Formula  Space group  Case  Functional  Result
Cu3Ir4Pb2  P-3m1  -  MS-PBEl  ΔEf 0.47 eV/atom
CrCu3Se4  P-43m  -  WC  magnetic moment per atom 0.13 μB per atom
AgSn2Sb3  Cc  -  PET-OMat-S (machine-learned potential)  mean atomic volume 35.4 Å3/atom
Co2Ni4In2BC  I4/mmm  -  PBEsol  transverse sound velocity vt of the polycrystalline aggregate 2.857 km s⁻¹; Debye temperature ΘD from the average sound velocity 426.2 K
Zr2PtSi2  Immm  -  mBEEF  DOS within ~0.2 eV of EF 0.525 states/eV per atom
KNa2VO4  I-42m  at 5 GPa  PBEsol  min. optical phonon freq. at Γ (imag. as negative) 143.0 cm^-1
Cu2HgBr2ClI  P1  -  GFN1-xTB (tight binding)  CBM effective mass 0.31 m_0
Cd5Cu  P4/mmm  -  r2SCAN  ρ 8.820 g cm⁻³; mean nearest-neighbour (NN) spacing 2.921 angstrom; a-axis lattice constant 3.093 angstrom; unit-cell parameter c 12.31 angstrom; mean bond length between the Cd site and its 12 nearest neighbours 3.069 angstrom